Computed values

Sn$_{2}$Ta(101) slab (#140), 8.6 Å thick | rVV10 | work function: 4.47 eV
VMnAl2, (110) film, about 12 Å thick, with In for the outermost Al | BEEF-vdW (remark: doubtful) | work function: 4.45 eV
NbZrNO$_{3}$ (#4), neutral vacancy on the O sublattice (next to 2 Nb and 1 Zr), 24-atom supercell | HSE06 | theoretical width of the largest electronic gap close to E$_{F}$: 2.140 eV | theoretical energy of the lowest unoccupied state relative to the highest occupied state: 0.982 eV
WSi$_{2}$ (#63) | LDA | density of electronic states g(E) within roughly 0.4 eV on either side of the Fermi level: 0.367 states/eV per atom
CuLaO$_{3}$ (#40), Hf-on-La substitution, sublattice concentration 1/6 | PBEsol+U | total magnetic moment per cell: 1 μB | maximum site-projected spin moment: 0.342 μB
Y$_{3}$CaSi$_{8}$ (#115), neutral vacancy on the Si sublattice (site 2 of 4), 48-atom supercell | PBEsol | density of electronic states g(E) within roughly 0.4 eV on either side of the Fermi level: 0.373 states/eV per atom
Ga$_{3}$Se$_{4}$ (#215), neutral vacancy on the Se sublattice, 28-atom supercell | PBEsol | mean radial displacement of the defect's first coordination shell (positive outward): -0.615 Å | displacement d$_{max}$ of the most displaced host atom: 0.625 Å
Al$_{2}$Ir$_{3}$Ta (#123), Ni-on-Al substitution, sublattice concentration 1/8 | PBEsol (remark: doubtful) | total magnetic moment per cell: 0.996 μB
Al$_{5}$CoFe$_{4}$ (#123), neutral vacancy on the Al sublattice (site 2 of 3), 40-atom supercell | r2SCAN (remark: doubtful) | density of electronic states g(E) within roughly 0.4 eV on either side of the Fermi level: 0.671 states/eV per atom
Pd$_{2}$Pt$_{5}$Mg (#12) | AM05 | density of electronic states g(E) within roughly 0.4 eV on either side of the Fermi level: 1.002 states/eV per atom
TaFeGe (P-62m) | r2SCAN | lowest Γ-point phonon frequency excluding acoustic modes (imaginary reported as negative): -66.78 1/cm
Mg2ZnHgSi4As8 (Pm) | SevenNet-0 (machine-learned potential) | ΔE$_{f}$: -0.15 eV per atom